Calculated properties

r2SCAN+rVV10 gives antifluorite Mg2Ge (space group Fm-3m) a density of 3.16 g/cm³, an energy above competing phases of -95 meV/atom and a cohesive energy of 2.92 eV/atom. In experiments on it, the density is 3.09 g/cm³ (cubic). r2SCAN predicts that the (010) surface of CaMg2Pt (space group Cmcm) has a surface energy of 0.66 J/m2.